At the LAK level, Sn6CSi3 in Cm (remark: doubtful: it includes the strain energy of another functional's geometry) shows a ΔEf of 0.51 eV per atom. At the GGA-PBE level, CdZnW2O8 in #3 (remark: doubtful: it includes the strain energy of another functional's geometry) shows a ΔEf of -1.94 eV per atom. According to DFT-LDA, W3MoS5Se3 in Pm (remark: doubtful: it includes the strain energy of another functional's geometry) has a ΔEf of -0.92 eV per atom. According to PET-OMat-S (machine-learned potential), Au4In in #187 (remark: doubtful: it relaxed to a cell whose proportions differ from the given one's by over 8%) has a ΔEf of 0.00 eV per atom. According to PW91, HfTaC2 in #166 has a ΔEf of -0.92 eV per atom. According to GGA-PBEsol, Li2TaNbO6 in #25 has a ΔEf of -2.65 eV per atom. According to GGA-PBEsol, ordered KAl1.5Ga1.5 in #160 has a ΔEf of 0.31 eV per atom. At the PET-OMat-S (machine-learned potential) level, Ni6In2BiSb in Pmm2 shows a ΔEf of -0.03 eV per atom. According to PBE+U, Cs2K2Mn3O6 in #12 has a ΔEf of -1.79 eV per atom. At the GGA-PBE level, Ru2CoNi in #123 shows a ΔEf of 0.30 eV per atom. At the rev-vdW-DF2 level, CdSnO2 in #99 shows a ΔEf of -1.12 eV per atom. According to GGA-PBEsol, HfZrTi4N6 in C2/m has a ΔEf of -1.88 eV per atom. According to GGA-PBE, ScIrSi3 in #107 has a ΔEf of -0.59 eV per atom. According to PET-OMat-S (machine-learned potential), Mn2NiAuBi2 in #160 has a ΔEf of 0.10 eV per atom. At the r²SCAN level, Cs2ScTa2O8 in #123 (remark: doubtful: it includes the strain energy of another functional's geometry) shows a ΔEf of -2.56 eV per atom. At the GGA-PBE level, barium carbide (BaC2) in #166 shows a ΔEf of 0.08 eV per atom. As measured, BaC2 (I4/mmm) has a formation enthalpy of -18 kcal/mol (298 K). At the GGA-PBE level, NbMoCo2Si2 in Pmn21 shows a ΔEf of -0.62 eV per atom. According to optB88-vdW, K2TaNbO6 in #123 has a ΔEf of -3.06 eV per atom. At the GGA-PBE level, ordered Hf0.5Zr0.5 in #65 shows a ΔEf of 0.10 eV per atom. At the PET-OMat-S (machine-learned potential) level, MnP-type cobalt monophosphide shows a ΔEf of -0.60 eV per atom. Experimentally, it has a formation enthalpy of -35 kcal/mol (298 K). According to GGA-PBE, ordered Cd0.25Zn0.75O in #156 has a ΔEf of -1.45 eV per atom. At the r2SCAN+D4 level, BeCd4Zn3O8 in #6 (remark: doubtful: it includes the strain energy of another functional's geometry) shows a ΔEf of -1.50 eV per atom. At the DFT-LDA level, WMoS2Se2 in Pm (remark: doubtful: it includes the strain energy of another functional's geometry) shows a ΔEf of -0.87 eV per atom. At the PBE+U level, Eu3Ni4Al4 in I-43m shows a ΔEf of -0.37 eV per atom. At the r2SCAN+rVV10 level, Hf4CN3 in C2/m (started as C2/m (form 1)) (remark: doubtful: it includes the strain energy of another functional's geometry) shows a ΔEf of -1.90 eV per atom. According to r²SCAN, MnCo7 in P4/mmm (remark: doubtful: it includes the strain energy of another functional's geometry) has a ΔEf of 0.02 eV per atom. At the MACE-MPA-0 (machine-learned potential) level, MgCdZn2O4 in #1 shows a ΔEf of -1.72 eV per atom. At the PBE+D3(BJ) level, ordered TiI1.5Br1.5 in #6 shows a ΔEf of -1.27 eV per atom. According to GGA-PBE, ordered In0.25Al0.75N in #8 (remark: doubtful: it includes the strain energy of another functional's geometry) has a ΔEf of -0.97 eV per atom. According to GGA-PBE, ZnLa2TiO6 in #148 has a ΔEf of -2.95 eV per atom. According to r2SCAN+D3(BJ), InGa3Se4 in P3m1 has a ΔEf of -0.66 eV per atom. At the GGA-PBEsol level, lutetium niobate (LuNbO4) in #115 shows a ΔEf of -3.02 eV per atom.